Ca<sub>4</sub>Se<sub>3</sub>O in Pm-3m, #221 | PET-OMAD-S (machine-learned potential) (remark: doubtful: the cell and its end members may not have kept one structure) | mixing energy relative to CaO and CaSe in the Fm-3m structure 258.7 meV atom⁻¹